The (010) surface of PbSnSSe in P21/m (4.2 Å film) was studied in DFT (r2SCAN), where its CBM depth below vacuum equals 3.28 eV.
The (0 1 0) facet of cadmium mercury telluride (Cd₂HgTe₃) in Imm2 (20.7 Å film) was studied in hybrid DFT (HSE06), where its CBM depth below vacuum equals 4.17 eV.